Simulation summary

DFT-PBEsol gives In2Ga2AsSb3 in Pmm2 (-2% biaxial strain in the (100) plane) an energy relative to the unstrained cell of 7.097 meV/atom and a mean in-plane stress, positive in tension of -1.901 GPa. DFT-r2SCAN gives ScNaTe2 in R-3m a hole mass (harmonic mean over directions) of 0.306 m_e.